Computed values

Ba10 Ga1 In1 (I4/mmm, No. 139) by MACE-MPA-0 (machine-learned potential) → volume per atom 53.9 Å^3/atom
Rh3 Sn1 (Pm-3m, No. 221) by TPSS → volume per atom 15.1 Å^3/atom